Simulation summary

B1 lanthanum antimonide, under biaxial strain of +0.5% in the (001) plane by revPBE+D3(BJ)-ATM (remark: without LO-TO splitting) -> highest-frequency Γ mode without LO–TO splitting 131 1/cm
MoSe₂ (molybdenum diselenide), isolated sheet, biaxial strain ε∥ = +0.5% by MACE-MPA-0+D3(BJ) (machine-learned potential) (remark: without LO-TO splitting) -> highest-frequency Γ mode without LO–TO splitting 337 1/cm
HfTiS4 in P-3m1, -2% biaxial strain in the (0001) plane by rev-vdW-DF2 (remark: without LO-TO splitting) -> highest-frequency Γ mode without LO–TO splitting 368 1/cm
Au₂P in Fd-3m, cubic by PET-OMat-S (machine-learned potential) (remark: without LO-TO splitting) -> highest-frequency Γ mode without LO–TO splitting 231 1/cm
GaSe in C2/m by r2SCAN+D3(BJ) (remark: without LO-TO splitting) -> highest-frequency Γ mode without LO–TO splitting 309 1/cm; vs observed: GaSe (ε, P-6m2): highest zone-centre phonon 307.8 cm⁻¹ (298 K, A1' mode, Raman)
C in Fd-3m, -1.5% uniaxial strain along [110] by r2SCAN+D3(BJ) (remark: without LO-TO splitting) -> highest-frequency Γ mode without LO–TO splitting 1370 1/cm; vs observed: unstrained C (diamond, Fd-3m): highest zone-centre phonon 1332 cm⁻¹ (single crystal, T2g, Raman)
wurtzite magnesium telluride, under biaxial strain of +4.5% in the (10-10) plane by PBEsol (remark: without LO-TO splitting) -> highest-frequency Γ mode without LO–TO splitting 251 1/cm
Cd₂ClSb in P3m1, trigonal by PET-OMat-S (machine-learned potential) (remark: without LO-TO splitting) -> highest-frequency Γ mode without LO–TO splitting 196 1/cm
AsGaInSb in Pmm2, orthorhombic, under biaxial strain of +1.5% in the (001) plane by PET-MAD-S 1.6 (machine-learned potential) (remark: without LO-TO splitting) -> highest-frequency Γ mode without LO–TO splitting 220 1/cm
BaPbHf2O6 in Pmm2 by MACE-MPA-0 (machine-learned potential) (remark: without LO-TO splitting) -> highest-frequency Γ mode without LO–TO splitting 710 1/cm
CoMo in P4/mmm, tetragonal by r²SCAN (remark: without LO-TO splitting) -> highest-frequency Γ mode without LO–TO splitting 240 1/cm
nickeline (NiAs) in P63/mmc, -0.8% biaxial strain in the (0001) plane by SevenNet-0 (machine-learned potential) (remark: without LO-TO splitting) -> highest-frequency Γ mode without LO–TO splitting 191 1/cm
CaTiO₃ (calcium titanate) in P4mm, tetragonal by PET-MAD-S 1.6 (machine-learned potential) (remark: doubtful: it relaxed to a cell whose proportions differ from the given one's by over 8%; without LO-TO splitting) -> highest-frequency Γ mode without LO–TO splitting 654 1/cm
HfN₂Ti in P4/mmm, tetragonal, [110] axis strained uniaxially by -0.8% by PBEsol (remark: without LO-TO splitting) -> highest-frequency Γ mode without LO–TO splitting 602 1/cm
α-beryllium oxide, [0001] axis strained uniaxially by +0.8% by PBEsol (remark: without LO-TO splitting) -> highest-frequency Γ mode without LO–TO splitting 868 1/cm; vs observed: unstrained BeO (bromellite, P63mc): highest zone-centre phonon 1097 cm⁻¹ (Raman)
Ni₂Pd₂Pt₃ in R3m, rhombohedral by MACE-MPA-0 (machine-learned potential) (remark: without LO-TO splitting) -> highest-frequency Γ mode without LO–TO splitting 243 1/cm